{"formula": "(101) surface of α-cristobalite SiO₂ with 4.9 Q³ silanols/nm²", "case": "band of the O-H stretch of hydrogen-bonded OH bonded to Si (the higher in wavenumber of 2 such; one mode per cell) at the reacting site after the step Ge-O-H* + Hf(NMe2)4 → Ge-O-Hf(NMe2)3* + HNMe2 (earlier: GeCl4 binds at O-H and loses Cl as HCl, then H2O replaces the grafted group's Cl with OH, releasing HCl (three times)), computational cell 1.6 nm² in area", "xc": "r²SCAN+rVV10", "remark": "such values missed their lab check in r2SCAN+rVV10; the product may have lower forms; rough for a hydrogen-bonded group", "Morse-corrected vibrational frequency [1/cm]": 3264}